DFT-r2SCAN predicts that monoclinic Pt2AlSn [P21/m] has a real part of the dielectric function at 633 nm of -6.4 and an ε″(633 nm) of 13.
DFT-r2SCAN gives GdMoN3 [C2/c] a number of electrons in occupied 2p states per N atom of 4.0 and a DOS-weighted average of E − E_VBM over occupied N 2p states of -2.25 eV.
r2SCAN+SOC gives C15H13NO7S [P-1] an E_g (r2SCAN+SOC) of 2.26 eV.
r2SCAN+rVV10 predicts that triclinic C12H12AgCuN3O7 [P-1] has a fully spin-polarised energy range at the top of the valence band of 0.13 eV and an opposite-spin conduction band edge above the CBM of 1.07 eV.
DFT-r2SCAN gives orthorhombic TiTa2Nb2B6 [Cmmm] a density of states at the Fermi energy including spin-orbit interaction of 0.18 per eV per atom and a cohesion energy calculated with SO coupling of 7.24 eV per atom.
DFT-r2SCAN predicts that tetragonal Cs4Cd3F10 [I4/mmm] has a hole eff. mass (ab plane) of 1.4 m₀.
DFT-r2SCAN predicts that tetragonal Ta5Fe4P4 [I4/m] has a slope of ln(magnetic moment) vs. ln(volume) of 2.15 and a modulus of hydrostatic compression of 206 GPa.
r2SCAN shifted to the HSE06 gap predicts that Rb2Sr2NpO6 [C2/m] has a n(589 nm, E ⊥ ab) of 1.73, an index of refraction along a at a wavelength of 589 nm of 1.79 and an index of refraction along b at a wavelength of 589 nm of 1.81.
DFT-r2SCAN gives orthorhombic SrCa10Mg2 [Fmmm] a J_s of 0.015 T and a spin polarization ratio at the Fermi level of 11 %.
r2SCAN+rVV10 predicts that orthorhombic Sr2SnSeS3 [Ama2] has a mean atomic volume of 27.7 A^3/atom.
DFT-r2SCAN gives CeIr2Ge2 [P4/nmm] a shortest Ir–Ge distance of 2.43 Å and a shortest Ce–Ir distance of 3.23 Å.
DFT-r2SCAN gives rhombohedral Hf3Co8Ga [R3m] a V_zz at the Ga nucleus of -0.47 ×10²¹ V/m², a η of the EFG at Ga of 0.00, a magnitude of the Ga quadrupole coupling constant of 1.94 MHz and a frequency of the uppermost Ga NQR line of 0.969 MHz.
DFT-r2SCAN predicts that orthorhombic Ni6AlB3 [Cmc21] has a shortest Ni–B distance of 1.95 Å and a shortest Al–B distance of 2.23 Å.
DFT-HSE06 gives Ca2BiSb [R3m] a calculated energy band gap of 0.00 eV.
r2SCAN shifted to the HSE06 gap predicts that monoclinic K3Dy2TmO6 [C2/m] has a n(589 nm, E ⊥ ab) of 1.78, an index of refraction along a at a wavelength of 589 nm of 1.86 and an index of refraction along b at a wavelength of 589 nm of 1.86.
DFT-r2SCAN predicts that scheelite-type YAsO4 [I41/a] has a second-order elastic constant C11 of 278 GPa, a second-order elastic constant C12 of 130 GPa, a second-order elastic constant C13 of 101 GPa, a second-order elastic constant C33 of 228 GPa, a second-order elastic constant C44 of 71.9 GPa and a second-order elastic constant C66 of 98.8 GPa.